First-principles data

We ran r2SCAN meta-GGA on Ga-doped Si3Ge (P-4m2, 6.25% of Ge sites substituted, 7.5×10²⁰ cm⁻³) (ordered alloy, periodic array of neutral dopants, at the undoped r2SCAN lattice, no spin-orbit coupling) (remark: not checked against measurements) and found that its calculated undoped host band gap is 0.553 eV.
When 2H-WSe2 (P63/mmc) substitutionally doped with nitrogen to 6.7×10²⁰ cm⁻³ (2.08% of the selenium sites) (bulk layered crystal, periodic array of neutral dopants, at the undoped r2SCAN+rVV10 lattice, no spin-orbit coupling) is calculated with TASK on r2SCAN+rVV10 geometries (remark: not checked against measurements), the calculated undoped host band gap is 1.395 eV.
When InGaZnO4 (R3m) with Sb on 6.25% of the Zn sites (7.7×10²⁰ cm⁻³) (crystal with Ga and Zn in separate layers, periodic array of neutral dopants, at the undoped r2SCAN lattice, site symmetry m, no spin-orbit coupling) is calculated with TASK on r2SCAN geometries (remark: not checked against measurements), the calculated undoped host band gap is 2.672 eV.
We ran LAK on r2SCAN geometries on germanium-doped GaAs (F-43m) with a dopant concentration of 6.9×10²⁰ atoms/cm³ (3.12% of the gallium replaced) (periodic array of neutral dopants, at the undoped r2SCAN lattice, no spin-orbit coupling) (remark: not checked against measurements) and found that its calculated undoped host band gap is 1.414 eV.
We ran HSE06 on r2SCAN geometries on hexagonal GaN (P63mc) with Si substituting for 6.25% of the N atoms (2.7×10²¹ cm⁻³) (periodic array of neutral dopants, at the undoped r2SCAN lattice, no spin-orbit coupling) (remark: not checked against measurements) and found that its calculated undoped host band gap is 3.199 eV.
We ran LAK on r2SCAN geometries on InGaZnO4 (R3m) with Sc on 25% of the Zn sites (3.1×10²¹ cm⁻³) (crystal with Ga and Zn in separate layers, periodic array of neutral dopants, at the undoped r2SCAN lattice, no spin-orbit coupling) (remark: not checked against measurements) and found that its calculated undoped host band gap is 1.981 eV.
We ran LAK on r2SCAN geometries on InP (space group F-43m) doped with Be to 1.2×10²¹ cm⁻³ (6.25% substitution of In) (periodic array of neutral dopants, at the undoped r2SCAN+rVV10 lattice, no spin-orbit coupling) (remark: not checked against measurements) and found that its calculated undoped host band gap is 1.598 eV.
When gallium-doped SiGe (F-43m) with a dopant concentration of 8.7×10²⁰ atoms/cm³ (3.7% of the silicon replaced) (ordered alloy, periodic array of neutral dopants, at the undoped r2SCAN lattice, no spin-orbit coupling) is calculated with r2SCAN meta-GGA (remark: not checked against measurements), the calculated undoped host band gap is 0.774 eV.
We ran LAK on r2SCAN+rVV10 geometries on 2H-WSe2 (P63/mmc) containing 2.0×10²¹ cm⁻³ substitutional Ta_W defects (12.5% of W sites) (bulk layered crystal, periodic array of neutral dopants, at the undoped r2SCAN+rVV10 lattice, no spin-orbit coupling) (remark: not checked against measurements) and found that its calculated undoped host band gap is 1.201 eV.
We ran LAK on r2SCAN geometries on C-doped Si3Ge (P-4m2, 2.08% of Ge sites substituted, 2.5×10²⁰ cm⁻³) (ordered alloy, periodic array of neutral dopants, at the undoped r2SCAN lattice, no spin-orbit coupling) (remark: not checked against measurements) and found that its calculated undoped host band gap is 0.929 eV and its calculated E_g between filled and empty bands (doped supercell, sampled k-points) is 0.932 eV.
We ran LAK on r2SCAN geometries on heavily zirconium-doped In2O3 (Ia-3) with 6.25% indium-site substitution (1.9×10²¹ cm⁻³) (periodic array of neutral dopants, site beside 6 O, at the undoped r2SCAN lattice, site symmetry 2, no spin-orbit coupling) (remark: not checked against measurements) and found that its calculated undoped host band gap is 1.915 eV.
When 2H-MoS2 (P63/mmc) with V on 2% of the Mo sites (3.7×10²⁰ cm⁻³) (bulk layered crystal, periodic array of neutral dopants, at the undoped r2SCAN+rVV10 lattice, no spin-orbit coupling) is calculated with r2SCAN on r2SCAN+rVV10 geometries (remark: not checked against measurements), the calculated undoped host band gap is 1.030 eV.
We ran HSE06 on r2SCAN geometries on oxygen-doped InAs (F-43m) with a dopant concentration of 6.6×10²⁰ atoms/cm³ (3.7% of the arsenic replaced) (periodic array of neutral dopants, at the undoped r2SCAN+rVV10 lattice, no spin-orbit coupling) (remark: not checked against measurements) and found that its calculated undoped host band gap is 0.399 eV.
We ran r2SCAN meta-GGA on Si (Fd-3m) with B on 3.12% of the Si sites (1.5×10²¹ cm⁻³) (periodic array of neutral dopants, at the undoped r2SCAN lattice, no spin-orbit coupling) (remark: not checked against measurements) and found that its calculated undoped host band gap is 0.779 eV.
When As-doped Si (Fd-3m, 2.3×10²⁰ cm⁻³, 0.463 at.% substitutional As) (periodic array of neutral dopants, at the undoped r2SCAN lattice, no spin-orbit coupling) is calculated with r2SCAN meta-GGA (remark: not checked against measurements), the calculated undoped host band gap is 0.779 eV.
We ran r2SCAN meta-GGA on ZnO (space group P63mc) with 1.39% Zr occupancy of the Zn sites (5.9×10²⁰ Zr atoms per cm³) (periodic array of neutral dopants, at the undoped r2SCAN lattice, no spin-orbit coupling) (remark: not checked against measurements) and found that its calculated undoped host band gap is 1.232 eV.
When hexagonal ZnO (P63mc) with Nb substituting for 6.25% of the Zn atoms (2.6×10²¹ cm⁻³) (periodic array of neutral dopants, at the undoped r2SCAN lattice, no spin-orbit coupling) is calculated with HSE06 on r2SCAN geometries (remark: not checked against measurements), the calculated undoped host band gap is 2.514 eV.
When InAs (F-43m) with Ge on 3.12% of the In sites (5.6×10²⁰ cm⁻³) (periodic array of neutral dopants, at the undoped r2SCAN+rVV10 lattice, no spin-orbit coupling) is calculated with TASK on r2SCAN geometries (remark: not checked against measurements), the calculated undoped host band gap is 0.673 eV.
When InGaZnO4 (R3m) containing 1.4×10²¹ cm⁻³ of Ta_Ga defects (11.1% of Ga sites) (crystal with Ga and Zn in separate layers, periodic array of neutral dopants, at the undoped r2SCAN lattice, no spin-orbit coupling) is calculated with r2SCAN meta-GGA (remark: not checked against measurements), the calculated undoped host band gap is 1.749 eV.
When Si3Ge (P-4m2) with Sb on 4.17% of the Si sites (1.5×10²¹ cm⁻³) (ordered alloy, periodic array of neutral dopants, site beside 2 Si and 2 Ge, at the undoped r2SCAN lattice, site symmetry mm2, no spin-orbit coupling) is calculated with HSE06 on r2SCAN geometries (remark: not checked against measurements), the calculated undoped host band gap is 0.905 eV.
When Ti-substituted β-Ga2O3 (C2/m, Ti on Ga sites, Ti/(Ti+Ga) = 8.33 at.%, 3.2×10²¹ cm⁻³) (periodic array of neutral dopants, site beside 6 O, at the undoped r2SCAN lattice, no spin-orbit coupling) is calculated with HSE06 on r2SCAN geometries (remark: not checked against measurements), the calculated undoped host band gap is 4.151 eV.
When In2O3 (Ia-3) with F on 4.17% of the O sites (1.9×10²¹ cm⁻³) (periodic array of neutral dopants, at the undoped r2SCAN lattice, no spin-orbit coupling) is calculated with r2SCAN meta-GGA (remark: not checked against measurements), the calculated undoped host band gap is 1.647 eV.
We ran r2SCAN meta-GGA on InP (space group F-43m) doped with Mg to 1.2×10²¹ cm⁻³ (6.25% substitution of In) (periodic array of neutral dopants, at the undoped r2SCAN+rVV10 lattice, no spin-orbit coupling) (remark: not checked against measurements) and found that its calculated undoped host band gap is 1.076 eV.
When oxygen-doped GaAs (F-43m) with a dopant concentration of 8.1×10²⁰ atoms/cm³ (3.7% of the arsenic replaced) (periodic array of neutral dopants, at the undoped r2SCAN lattice, no spin-orbit coupling) is calculated with LAK on r2SCAN geometries (remark: not checked against measurements), the calculated undoped host band gap is 1.412 eV.